First-principles data

According to r²SCAN+D3(BJ), In2SbBi [P4mm] (remark: doubtful) has a N(E) within ~0.4 eV of EF of 0.244 states/eV per atom.
At the AM05 level, gold-site copper (Cu_Au) in TiAu₄ intermetallic [C2/m] (1 in 24) (remark: doubtful) shows a N(E) within ~0.4 eV of EF of 0.478 states/eV per atom.
At the DFT-LDA level, a neutral Fe-on-Mn antisite in MnFe [Pm-3m] (32-atom cell) shows a N(E) within ~0.4 eV of EF of 1.404 states/eV per atom, a DOS spin polarization near EF of 43.93 %, a total spin magnetic moment of the cell of 46.99 μ_B and a largest single-site spin moment (m_max) of 1.988 μ_B.
According to DFT (PBEsol), tin germanide (SnGe₇) [Pmm2] has a N(E) within ~0.4 eV of EF of 0.064 states/eV per atom.
At the DFT-LDA level, zirconium vanadium phosphide (ZrVP) [Pnma] shows a N(E) within ~0.4 eV of EF of 0.502 states/eV per atom.
According to MS2, C49 TiSi₂ has a N(E) within ~0.4 eV of EF of 0.277 states/eV per atom.
According to DFT (PBEsol), V substituting for Ti (site 3 of 4) in Ti4NbAl2C3 [R3m] (6.25% V) has a N(E) within ~0.4 eV of EF of 0.346 states/eV per atom.
According to DFT (PBEsol), hafnium-site zirconium (Zr_Hf) in HfNb₂CN₂ [P-3m1] (1 in 4) has a N(E) within ~0.4 eV of EF of 0.361 states/eV per atom.